[DFT-HSE06] Na2Cu2ZrS4 (space group C2/m), (001) surface, 13.0 Å thick film: calculated band gap = 0.99 eV
[optB88-vdW] Cd2HgTe3 (space group Pmn21), (100) surface, 9.2 Å thick film: calculated band gap = 1.22 eV
[r²SCAN+SOC] MnFe2Ge (space group Fm-3m), (110) surface, 4.0 Å thick film: calculated band gap = 0.00 eV
[DFT-PBEsol] Ba4P2O (space group Cmce), (110) surface, 6.5 Å film: calculated band gap = 0.85 eV